Computed values

tetragonal CdTeMoO<sub>6</sub> in No. 113 | PBE+D3(BJ) | softest optical mode frequency at q = 0 (negative if unstable): 45.33 cm-1